Calculated properties

gas-phase reaction SiH3(OH) → SiH2(OH) + H / PBE0-D3(BJ) / Si-H distance to the leaving ligand in the reactant: 1.488 Å / total Wiberg-Mayer bond order to the leaving ligand: 0.91 / relaxed force constant of the bond that breaks: 278 N/m / Bader charge on the leaving ligand in the reactant: -0.69 e / electronic dissociation energy to unrelaxed fragments: 385 kJ/mol
gas-phase reaction SiHEt3 → SiEt3 + H / PBE0-D3(BJ) / Si-H distance to the leaving ligand in the reactant: 1.497 Å / total Wiberg-Mayer bond order to the leaving ligand: 0.92 / relaxed force constant of the bond that breaks: 266 N/m / Bader charge on the leaving ligand in the reactant: -0.69 e / electronic dissociation energy to unrelaxed fragments: 390 kJ/mol
the gas-phase reaction SiCpH3 → SiCpH2 + H / PBE0-D3(BJ) / Si-H distance to the leaving ligand in the reactant: 1.487 Å / total Wiberg-Mayer bond order to the leaving ligand: 0.95 / relaxed force constant of the bond that breaks: 279 N/m / Bader charge on the leaving ligand in the reactant: -0.68 e / electronic dissociation energy to unrelaxed fragments: 382 kJ/mol